First-principles data

trivanadium silicide/aluminum antimonide (001) by r²SCAN -> interface energy 1.53 J/m²
strontium monogermanide/silicon(111) by r²SCAN -> interface energy 0.301 J/m²
molybdenum/cadmium sulfide (0001) by r²SCAN -> interface energy 0.830 J/m²
molybdenum/Cd₂SeTe(001) by r²SCAN -> interface energy 1.52 J/m²
thallium/silicon(111) by r²SCAN -> interface energy 0.767 J/m²
Lu on InAs(110) by r²SCAN -> interface energy -3.87 J/m²
gold/InGaAs₂(001) by r²SCAN -> interface energy 0.350 J/m²
vanadium disilicide/SiGe(110) by r²SCAN -> interface energy 1.75 J/m²